DFT results

Task: estimate the r2SCAN result for a near-interface Ge dangling bond with two Si and one Ge back-bonds at SiO2 on strain-relaxed Si0.25Ge0.75(001) (0.9 Å into the Si0.25Ge0.75 from interface 1, total charge -1, reaction: Ge-H + H in a bond of the channel → bare Ge + H2) (remark: one path at one site in one model; the bonds that change differ from those named; the same calculation in HSE06 missed its lab check).
Answer: energy of the initial state relative to the neutral dangling bond alone, H2 in the gas and an electron at the conduction edge of Si0.25Ge0.75 -0.08 eV, energy of the transition state relative to the neutral dangling bond alone, H2 in the gas and an electron at the conduction edge of Si0.25Ge0.75 0.32 eV and energy of the final state relative to the neutral dangling bond alone, H2 in the gas and an electron at the conduction edge of Si0.25Ge0.75 -0.48 eV